Calculated properties

Task: estimate the optB88-vdW//rev-vdW-DF2 result for OH/Rh(211) (lateral cell area: 1.07 nm²) (remark: the surface itself rearranges; at best metastable in rev-vdW-DF2).
Answer: E_form per adsorbate (mean, 17.8 nm⁻², reference states H₂O(g), H₂(g)) 0.12 eV

Task: estimate the r²SCAN on r²SCAN+rVV10 geometries result for a free-standing (0001) film of 7 cation layers cut from α (corundum, R-3c) Al2O3 (indexed on a 4.8 × 4.8 × 13.0 Å cell, 2×2 cell, bare, doped with 1 Y for Al per 78 Å² cell, dopants in the second cation layer) (remark: the same calculation in r2SCAN+rVV10 missed its lab check).
Answer: energy change on moving Y from the middle of the film to this layer (negative if favorable) -0.166 eV per Y